Hg<sub>2</sub>SnSeTe<sub>2</sub> (P3m1); rev-vdW-DF2; DOS within ~0.2 eV of E<sub>F</sub> 0.282 states/eV per atom
SnCu<sub>3</sub>Ag<sub>3</sub>Sb (Pmm2), 4 GPa; PBEsol; d<sub>max</sub> from Ag to its first coordination shell 3.008 Å; relative volume variation -3.374 %
GaIn<sub>5</sub>N<sub>6</sub> (Cm), +0.8% uniaxial strain parallel to [001]; MACE-MPA-0 (machine-learned potential); atomic volume 15.4 Å3/atom
ordered MgTe<sub>0.75</sub>Se<sub>0.25</sub> (P-43m); PBE; atomic volume 32.4 Å3/atom